Simulation summary

Task: estimate the DFT-r2SCAN result for CrFePd6 (P4/mmm).
Answer: enthalpy of formation -0.14 eV atom⁻¹

Task: estimate the r2SCAN+rVV10 result for Bi2Sc2Ba2P (I4/mmm).
Answer: enthalpy of formation -1.22 eV atom⁻¹

Task: estimate the DFT-r2SCAN result for CuCoTe4 (C2/m).
Answer: enthalpy of formation -0.07 eV atom⁻¹

Q: What does r2SCAN+U give for CePb2TlBr8 (P2/m)?
A: The enthalpy of formation is -1.41 eV atom⁻¹.

Q: What does DFT-r2SCAN give for AuTi3N (Pm-3m)?
A: The enthalpy of formation is -1.14 eV atom⁻¹.

Q: What does DFT-r2SCAN give for GaPt2Mg3 (Ibam)?
A: The enthalpy of formation is -0.67 eV atom⁻¹.

Q: What does DFT-r2SCAN give for BaRhPdGe2 (I-4m2)?
A: The enthalpy of formation is -0.72 eV atom⁻¹.

Q: What does DFT-r2SCAN give for Ir2YCaGe4 (Immm)?
A: The enthalpy of formation is -0.74 eV atom⁻¹.

Task: estimate the DFT-r2SCAN result for Sr3P6O6N8 (P-3).
Answer: enthalpy of formation -1.78 eV atom⁻¹

Task: estimate the DFT-r2SCAN result for ZnCu2Zr (P6_3/mmc).
Answer: enthalpy of formation -0.24 eV atom⁻¹

Q: What does DFT-r2SCAN give for TcNa3O5 (P3_121)?
A: The enthalpy of formation is -1.77 eV atom⁻¹.

In experiments on GeP (C2/m), the formation enthalpy is -21 kJ/mol, or -0.109 eV/atom (298.15 K).
Q: What does r2SCAN+rVV10 give for germanium monophosphide (Cmc2_1)?
A: The enthalpy of formation is -0.02 eV atom⁻¹.